Computed values

Pt3Se4Te2 in P3m1 by rVV10 -> lowest zone-centre optic mode frequency (negative when imaginary) 28.95 cm⁻¹